Computed values

1. LaHS2 in P21/m, (010) surface, 13.2 Å film: HSE06 (remark: doubtful: it includes the strain energy of another functional's geometry) γ_surf 0.50 J m-2
2. MgY2Zn4 in C2/m: r2SCAN bulk modulus B_0 69 GPa
3. Co6AlGe in P4/mmm, neutral Ge(Al), 32-atom cell: r2SCAN D(E) averaged from about 0.4 eV below to about 0.4 eV above E_F 0.598 states/eV per atom, spin polarisation near the Fermi level -46.97 %, total magnetic moment per cell 35.99 μB, maximum local spin moment 1.893 μB
4. LiZrMn2Se6 in P-3m1, neutral V(Se) (next to 3 Mn), 30-atom cell: rVV10 D(E) averaged from about 0.4 eV below to about 0.4 eV above E_F 0.494 states/eV per atom, spin polarisation near the Fermi level 20.98 %, total magnetic moment per cell 22.81 μB, maximum local spin moment 3.796 μB
5. B5P2AsBi2 in P1: PBEsol E_form 0.21 eV atom⁻¹
6. MoNi3 in P63/mmc, (10-10) slab, 4.3 Å film: SevenNet-l3i5 (machine-learned potential) γ_surf 2.00 J m-2
7. LuVO4 in C2/c, Au substituting for Lu, 1 in 4: HSE06 theoretical largest energy gap near the Fermi level 2.629 eV, theoretical E_LUMO − E_HOMO 2.629 eV [lab value: undoped LuVO4 (I41/amd): band gap = 3.8 eV (single crystal)]
8. Sr2Pt3AgGe4 in C222, Si(Ge) (site 3 of 3), 1 in 12: PBEsol D(E) averaged from about 0.4 eV below to about 0.4 eV above E_F 0.452 states/eV per atom
9. SrCu2Si2 in I4/mmm, (100) slab, 8.3 Å film: PBEsol workfunction 3.89 eV
10. La4PtNi3 in Pmm2: PBEsol transverse elastic wave velocity in the polycrystal 1.479 km/s, elastic Debye temperature θ_D 176.2 K
11. Mg2YAu2 in I4/mmm, Ag(Au), 1 in 10: r2SCAN+SOC (remark: doubtful: it includes the strain energy of another functional's geometry) energy of substitution 1.20 eV
12. Mo3Ti2S5Se5 in Cm: rVV10 D(E) averaged from about 0.4 eV below to about 0.4 eV above E_F 0.431 states/eV per atom